{"formula": "Zn2V3AsO12", "sg": "P1", "xc": "r²SCAN", "density ρ [g/cm3]": 4.48, "cohesion energy [eV per atom]": 5.07}
{"formula": "Co4GaAl3", "sg": "Im-3m", "xc": "r²SCAN", "density ρ [g/cm3]": 7.00, "E_compound − E_competing phases [meV/atom]": 2, "cohesion energy [eV per atom]": 4.51, "D(E_F) [per eV per atom]": 0.20}
{"formula": "Tl₂WO₆", "sg": "P321", "xc": "r²SCAN", "B_0 [GPa]": 135}
{"formula": "CsAlW₂O₈", "sg": "P3̄m1", "xc": "r²SCAN", "electron self-trapping energy [eV]": 1.04, "electron polaron level depth (E_CBM − ε_pol) [eV]": 2.48, "depth of the self-trapped electron level on W [eV]": 2.48}
{"formula": "LiCu5Pt6O12", "sg": "P2/m", "xc": "r²SCAN", "B_0 [GPa]": 161}
{"formula": "(0001) Li₂CuP surface", "sg": "P6₃/mmc", "xc": "r²SCAN", "work function Φ [eV]": 1.62}
{"formula": "BeSiAs₂", "sg": "Pca2₁", "xc": "r²SCAN", "ion-clamped dielectric constant (r²SCAN)": 9.65}
{"formula": "Bi₃CrGeVO₁₂", "sg": "P2₁/m", "xc": "r²SCAN", "shear modulus [GPa]": 25, "modulus of elasticity in tension [GPa]": 61}